Relaxed structures from a DFT study of a Ga vacancy near the interface of SiO2 on GaN(1-100)

They can include metastable forms and reference structures, such as a clean host or a free molecule. Learned potentials proposed many of the starting structures, and made any amorphous part.

A periodic cell (Ga159H8N160O140Si70, charge -3), relaxed in HSE06:
537
Lattice="12.7344 10.3688 0 -12.7344 10.3688 0 -0.7418 0.9081 25.2844" pbc="T T T"
N -1.835 4.682 0.432
N -1.924 15.078 0.363
N -2.141 9.795 0.524
N 1.704 9.98 0.471
Ga -1.82 2.717 0.616
N 4.558 4.829 0.63
Ga 1.355 8.145 0.604
N -11.285 10.003 0.616
Ga -1.819 13.023 0.573
Ga 1.418 13.131 0.624
N 1.495 15.144 0.598
N 4.608 15.203 0.645
Ga 1.366 18.35 0.634
Ga 1.396 2.791 0.704
N -5.009 4.597 0.708
N 1.387 4.736 0.686
Ga -4.957 8.033 0.706
Ga -1.797 7.988 0.651
Ga 7.731 8.011 0.705
N 10.868 9.852 0.665
N -5.037 14.977 0.693
Ga -1.774 18.237 0.679
Ga -8.176 8.054 0.814
Ga 4.513 8.082 0.796
N -8.134 10.01 0.84
N 4.666 10.024 0.786
Ga -8.151 13.242 0.815
Ga 4.6 13.236 0.815
N -5.079 9.989 0.88
N 7.72 9.982 0.91
Ga -5.001 13.051 0.945
Ga 7.748 13.054 0.956
Ga -0.214 0.211 1.514
Ga -0.249 5.461 1.48
N -0.221 13.137 1.54
Ga -0.237 15.463 1.465
Ga -3.392 15.716 1.532
N -0.221 2.164 1.596
Ga -3.386 5.359 1.561
Ga 6.16 5.427 1.644
Ga 2.954 5.495 1.599
N -0.192 7.387 1.602
Ga 2.979 15.842 1.594
N -0.181 17.644 1.595
N -3.403 17.672 1.635
Ga -6.546 5.427 1.66
N -3.396 7.277 1.657
N -6.565 7.368 1.69
N 2.912 7.413 1.682
N 6.143 7.369 1.684
Ga -9.763 10.634 1.699
Ga -3.36 10.552 1.698
Ga 2.96 10.642 1.66
Ga 9.363 10.561 1.73
N -3.347 12.51 1.726
N 9.42 12.507 1.746
N -9.764 12.587 1.698
N 3 12.605 1.681
N 2.935 17.79 1.683
Ga -6.591 10.635 1.827
Ga 6.151 10.629 1.822
N -6.637 12.577 1.841
N 6.136 12.569 1.845
Ga -0.222 2.818 3.422
N -3.382 4.751 3.437
N -0.229 4.773 3.361
N 2.97 4.796 3.443
Ga -0.205 8.07 3.426
Ga -0.216 13.176 3.406
N -3.387 15.14 3.421
N 2.981 15.181 3.446
Ga -0.2 18.315 3.402
N -0.205 20.307 3.389
Ga -3.355 2.807 3.533
Ga 2.963 2.846 3.508
Ga -9.787 8.017 3.505
Ga -6.566 7.998 3.521
Ga -3.372 7.97 3.467
Ga 2.93 8.032 3.493
Ga 6.149 7.995 3.515
Ga 9.348 7.958 3.464
N -3.395 9.923 3.533
N 9.354 9.919 3.538
N -9.77 9.977 3.513
N 2.98 9.984 3.499
Ga -3.351 13.176 3.506
Ga 2.96 13.214 3.488
N -6.587 15.17 3.495
N -0.217 15.181 3.455
N 6.165 15.166 3.506
N -6.589 9.949 3.612
N -0.207 9.922 3.615
N 6.153 9.945 3.607
Ga -6.586 13.219 3.607
Ga 6.155 13.215 3.611
Ga -1.784 5.42 4.347
Ga 1.351 5.433 4.337
N -1.765 2.161 4.427
N 1.355 2.191 4.393
Ga -4.955 5.421 4.392
Ga 4.541 5.444 4.394
N -1.786 7.346 4.406
N -8.186 7.386 4.434
N -4.973 7.361 4.435
N 1.367 7.36 4.425
N 4.54 7.385 4.433
N 7.757 7.362 4.425
Ga -11.387 10.6 4.373
Ga -4.955 10.593 4.442
Ga -1.754 10.578 4.377
Ga 1.336 10.605 4.363
Ga 4.533 10.614 4.444
Ga 7.768 10.588 4.447
Ga 10.97 10.57 4.382
N -1.78 12.549 4.42
N 1.372 12.574 4.391
Ga -4.963 15.784 4.378
Ga -1.787 15.785 4.356
Ga 1.36 15.797 4.356
Ga 4.552 15.807 4.397
N -1.787 17.739 4.403
N 1.369 17.754 4.429
Ga -8.192 10.613 4.454
N 7.781 12.546 4.462
N -8.2 12.567 4.468
N -4.964 12.557 4.453
N 4.545 12.572 4.463
Ga -1.79 2.824 6.238
Ga 1.362 2.832 6.217
N -4.967 4.782 6.244
N -1.794 4.776 6.213
N 1.364 4.783 6.203
N 4.557 4.795 6.245
Ga -1.778 8.023 6.219
Ga 1.371 8.033 6.233
N -11.366 9.971 6.228
N 10.953 9.957 6.238
Ga -1.794 13.192 6.225
Ga 1.368 13.198 6.208
N -4.977 15.156 6.237
N -1.805 15.155 6.226
N 1.377 15.16 6.223
N 4.566 15.166 6.25
Ga -1.779 18.371 6.23
Ga 1.373 18.383 6.249
Ga -8.184 8.015 6.264
Ga -4.972 8.012 6.255
Ga 4.542 8.02 6.26
Ga 7.756 8.005 6.251
N -8.191 9.967 6.282
N -4.984 9.964 6.285
N -1.815 9.967 6.278
N 1.401 9.978 6.265
N 4.556 9.97 6.28
N 7.762 9.957 6.282
Ga -8.183 13.211 6.271
Ga -4.967 13.199 6.263
Ga 4.554 13.209 6.267
Ga 7.77 13.198 6.272
Ga -3.371 5.424 7.15
Ga -0.215 5.433 7.14
Ga 2.948 5.437 7.131
Ga -0.205 10.597 7.139
Ga -6.572 15.797 7.143
Ga -0.215 15.788 7.143
Ga 2.958 15.799 7.142
Ga 6.17 15.797 7.148
N -0.213 2.187 7.167
N -6.584 7.379 7.178
N -3.369 7.372 7.168
N -0.197 7.38 7.208
N 2.954 7.384 7.211
N 6.147 7.378 7.174
Ga -9.786 10.608 7.159
Ga -6.585 10.608 7.157
Ga -3.381 10.607 7.168
Ga 2.96 10.612 7.171
Ga 6.153 10.607 7.156
Ga 9.364 10.601 7.154
N -9.784 12.563 7.155
N -6.575 12.567 7.172
N -3.385 12.567 7.194
N -0.213 12.561 7.16
N 2.961 12.57 7.16
N 6.167 12.565 7.173
N 9.36 12.557 7.193
Ga -3.381 15.787 7.153
N -3.372 17.741 7.164
N -0.198 17.745 7.211
N 2.957 17.755 7.213
Ga -0.206 20.971 7.158
Ga -0.222 2.84 8.977
N -3.379 4.785 9.005
N -0.22 4.795 8.997
N 2.954 4.797 8.977
Ga -6.589 8.019 9.003
Ga -3.364 8.021 8.982
Ga -0.181 8.023 9.044
Ga 6.143 8.018 9
N -9.779 9.972 8.998
N -6.593 9.969 8.992
N -3.393 9.975 9.013
N -0.204 9.97 9.002
N 2.969 9.973 9.013
N 6.15 9.969 8.991
N 9.355 9.972 8.997
Ga -9.775 13.209 8.964
Ga -6.569 13.212 8.988
Ga -3.392 13.205 9.017
Ga -0.222 13.201 8.97
Ga 2.964 13.208 8.966
Ga 6.168 13.211 8.989
Ga 9.346 13.205 9.018
N -6.566 15.166 8.997
N -3.385 15.156 9.008
N -0.219 15.162 9.001
N 2.961 15.167 8.986
N 6.174 15.165 9
Ga -3.365 18.384 8.982
N -0.204 20.333 8.999
Ga 2.957 8.029 9.05
Ga -0.181 18.383 9.05
Ga 2.958 18.394 9.054
N -1.798 2.202 9.945
N 1.369 2.18 9.865
Ga -4.963 5.41 9.932
Ga -1.803 5.418 9.946
Ga 4.556 5.444 9.87
Ga 1.37 5.46 9.903
N -4.97 7.362 9.868
N 7.764 7.362 9.866
Ga -11.356 10.583 9.932
Ga -8.185 10.597 9.905
Ga -5.002 10.628 9.878
Ga -1.789 10.61 9.903
Ga 1.38 10.583 9.93
Ga 4.557 10.597 9.911
Ga 7.74 10.626 9.871
Ga 10.947 10.61 9.905
N -8.17 12.558 9.871
N -1.801 12.572 9.944
N 1.372 12.55 9.865
N 4.572 12.558 9.875
Ga -4.968 15.778 9.932
Ga -1.804 15.782 9.945
Ga 1.372 15.823 9.904
Ga 4.563 15.812 9.876
N -8.183 7.394 9.987
N -1.78 7.371 9.956
N 4.551 7.393 9.986
N -4.997 12.585 9.959
N 7.744 12.583 9.957
N -1.782 17.737 9.954
N 1.401 7.403 10.084
N 1.401 17.769 10.084
Ga 1.376 2.877 11.634
Ga -4.961 8.04 11.644
Ga 7.773 8.04 11.642
Ga 1.377 13.242 11.633
N 1.361 4.839 11.72
N 4.561 4.808 11.68
N -8.204 9.963 11.732
N -5.018 9.984 11.682
N -1.787 9.958 11.729
N 4.538 9.963 11.737
N 7.723 9.984 11.676
N 10.949 9.957 11.727
Ga -8.182 13.22 11.661
Ga 4.556 13.219 11.665
N 1.363 15.206 11.721
N 4.565 15.176 11.684
Ga -1.793 2.853 11.773
N -4.946 4.78 11.802
N -1.828 4.801 11.808
Ga -8.157 8.028 11.841
Ga -1.777 8.011 11.768
Ga 4.577 8.028 11.841
N -11.349 9.935 11.761
N 1.387 9.937 11.764
Ga -5.021 13.207 11.81
Ga -1.793 13.219 11.77
Ga 7.716 13.206 11.81
N -4.948 15.15 11.803
N -1.828 15.169 11.806
Ga -1.777 18.378 11.767
Ga 1.408 8.017 12.004
Ga 1.41 18.383 12.004
N -9.786 12.602 12.519
N 2.952 12.601 12.519
N -0.162 2.151 12.613
N -6.483 7.337 12.614
N 6.252 7.338 12.613
Ga -3.41 10.586 12.588
Ga 9.327 10.586 12.588
N -3.397 12.52 12.641
N -0.163 12.521 12.613
N 9.34 12.519 12.641
Ga -6.589 15.75 12.648
N -3.413 17.797 12.648
Ga -0.214 5.373 12.747
Ga 2.984 5.417 12.651
N -3.414 7.426 12.652
Ga -6.603 10.55 12.666
Ga -0.202 10.549 12.689
Ga 6.138 10.549 12.667
Ga -9.775 10.619 12.714
Ga 2.962 10.618 12.715
N -6.646 12.514 12.726
N 6.095 12.513 12.729
Ga -0.213 15.74 12.744
Ga 6.149 15.748 12.651
Ga 2.985 15.78 12.65
Ga -0.201 20.917 12.688
Ga -3.392 5.444 12.81
Ga -3.391 15.815 12.805
N -0.242 7.327 12.91
N -0.242 17.696 12.906
N 3.106 7.372 13.108
N 3.104 17.738 13.104
H -3.366 12.79 13.623
H 9.369 12.791 13.623
Si 0.038 2.764 14.24
O 2.88 4.451 14.152
O -6.641 9.54 14.19
O 6.105 9.54 14.191
O -3.572 9.779 14.187
O 9.164 9.779 14.186
H -9.853 10.295 14.199
H 2.889 10.294 14.201
Si 0.04 13.137 14.239
Si -9.843 13.236 14.156
Si 2.895 13.233 14.157
O -0.18 14.716 14.249
O -6.754 14.781 14.179
O 2.887 14.817 14.153
O 5.989 14.78 14.184
Si -3.515 18.555 14.249
O -0.192 4.341 14.251
Si -6.361 7.971 14.254
Si 6.377 7.97 14.253
Si -3.517 8.186 14.252
O -0.232 9.62 14.267
Si -6.985 13.212 14.325
Si 5.756 13.211 14.329
O -0.225 19.986 14.265
Si -0.587 8.083 14.511
Si -0.584 18.45 14.507
O -3.288 5.042 14.594
O -3.261 15.427 14.588
O 1.507 2.308 14.782
O -8.468 12.729 14.818
O 1.508 12.674 14.778
O 4.272 12.728 14.818
O -7.521 7.084 14.947
O 5.217 7.084 14.947
Si 3.639 7.484 14.882
O -4.905 7.611 14.89
O 7.833 7.608 14.889
O -2.131 7.761 14.937
Si 3.635 17.849 14.876
O -2.128 18.134 14.935
O -1.075 1.923 15.052
O -1.085 12.313 15.052
O -6.079 12.533 15.441
O 6.661 12.534 15.446
O -9.053 8.913 15.673
O 3.695 8.915 15.684
O 2.854 6.452 15.839
O 0.157 7.397 15.761
O 2.851 16.817 15.835
O 0.159 17.762 15.755
Si -3.383 4.712 16.162
Si -3.373 15.101 16.156
O -4.844 4.147 16.526
O -4.835 14.523 16.485
Si -1.375 2.29 16.591
O -2.367 3.527 16.577
Si -1.365 12.687 16.594
O -2.346 13.936 16.596
Si -5.462 13.094 16.817
Si 7.258 13.083 16.837
O -4.472 11.883 17.124
O 8.24 11.865 17.153
O 0.016 2.718 17.272
O -3.107 5.862 17.257
Si -8.841 9.16 17.277
Si 3.896 9.161 17.291
O 0.039 13.106 17.254
O -3.138 16.261 17.252
Si 0.095 7.592 17.381
O -1.956 11.424 17.401
O 10.763 11.395 17.393
Si 0.093 17.955 17.375
Si 2.783 6.415 17.47
Si 2.785 16.782 17.464
O 0.402 9.164 17.592
O -9.946 10.288 17.639
O 2.793 10.292 17.644
O 0.396 19.528 17.588
O 1.243 6.585 17.923
O 1.244 16.955 17.92
O -9.104 7.705 17.951
O 3.626 7.705 17.957
O -7.454 9.626 17.988
O 5.278 9.62 18.02
O 3.414 5.096 18.147
O 6.285 13.326 18.081
O -6.42 13.355 18.07
O 3.416 15.466 18.145
O -1.252 7.286 18.191
Si -3.372 11.462 18.187
Si 9.36 11.458 18.198
O -1.254 17.651 18.183
Si -11.29 9.98 18.487
Si 1.445 9.994 18.491
Si -2.617 6.542 18.633
Si -2.624 16.918 18.631
O -3.725 10.028 18.75
Si 0.435 2.5 18.815
O 9.017 10.044 18.81
Si 0.434 12.886 18.805
O 0.821 11.349 19.048
O 1.653 3.459 19.101
O -3.803 7.521 19.107
O -11.914 11.331 19.062
O 1.648 13.844 19.113
O -3.792 17.907 19.133
Si 3.109 4.025 19.335
O -3.323 12.609 19.323
O 9.436 12.623 19.316
O -8.577 13.18 19.353
O 4.152 13.208 19.407
Si 3.099 14.417 19.351
Si -6.992 12.94 19.513
Si 5.731 12.936 19.54
Si 5.616 9.845 19.622
Si -7.102 9.857 19.585
O 1.85 9.022 19.683
O -0.791 13.323 19.732
O 1.857 19.366 19.671
O -0.769 2.935 19.773
Si -4.177 8.914 19.813
O -6.683 11.396 19.801
O 6.017 11.39 19.844
O -2.308 5.617 19.946
Si 8.555 8.918 19.853
O -2.311 15.982 19.93
O -5.794 8.99 20.017
O 6.941 8.995 20.054
Si -2.129 2.394 20.433
Si -2.13 12.759 20.419
O 4.308 9.546 20.54
O -8.421 9.592 20.503
O -6.363 13.784 20.739
O 6.404 13.781 20.746
O 3.135 4.663 20.804
Si -9.805 8.793 20.845
O 3.106 15.094 20.801
O 3.325 7.21 20.856
Si 2.91 8.752 20.854
O -1.809 11.265 20.888
O 10.891 11.274 20.943
O 3.358 17.632 20.93
O -4.578 15.673 21.125
O -4.567 5.317 21.166
O 5.475 5.81 21.22
O -3.296 9.109 21.158
O 9.431 9.109 21.212
O 5.481 16.171 21.219
Si -2.966 5.085 21.344
Si -2.977 15.449 21.326
O -2.636 3.5 21.48
Si 3.879 5.882 21.526
O -2.629 13.871 21.466
Si -6.046 15.149 21.547
Si 3.89 16.269 21.547
Si 6.695 15.147 21.561
O -0.684 8.978 21.773
Si -2.013 9.921 21.774
O -0.664 19.363 21.767
Si -2.01 20.282 21.802
O -10.673 9.172 22.134
O 2.047 9.05 22.16
O -2.376 5.749 22.721
O -2.418 16.153 22.693
Si 0.568 9.258 22.817
Si 0.585 19.668 22.799
O 3.461 5.806 23.093
O -12.426 10.881 23.114
O 0.379 10.852 23.081
O 3.495 16.169 23.115
O -2.26 10.461 23.245
O -6.029 15.038 23.159
O 6.693 15.031 23.175
O 10.552 10.436 23.304
O -4.63 11.106 23.673
O 2.747 11.339 23.668
O 8.247 11.015 23.839
O -4.451 6.561 23.936
O -7.366 11.067 23.874
O 5.494 11.1 23.86
O -10.135 11.24 23.864
O -4.508 16.994 23.892
Si -2.847 6.451 24.128
O -7.089 6.802 24.125
O 5.605 6.791 24.113
Si -2.903 16.848 24.101
O 0.507 8.388 24.165
Si 1.201 11.625 24.231
O 0.562 18.806 24.15
Si -5.825 5.835 24.269
Si -3.094 11.37 24.269
Si 9.77 11.378 24.318
Si -11.661 11.64 24.291
O -2.762 12.951 24.336
O 0.896 13.204 24.314
Si -5.847 16.216 24.251
O -2.345 18.317 24.336
O -2.614 2.57 24.395
O 0.764 2.832 24.391
Si 4.019 6.616 24.373
O -2.295 7.9 24.391
Si 4.058 16.981 24.39
O -9.237 8.091 24.529
O 3.473 8.094 24.522
H -5.666 8.697 24.481
H 7.007 8.717 24.476
Si -5.92 11.537 24.516
Si -8.738 11.666 24.516
Si 4.08 11.69 24.462
Si 6.904 11.537 24.555
O -8.73 13.26 24.551
O 4.18 13.283 24.562
O -5.902 13.111 24.671
O 7.054 13.106 24.674
H 0.674 6 25.013
H 0.774 16.468 24.951
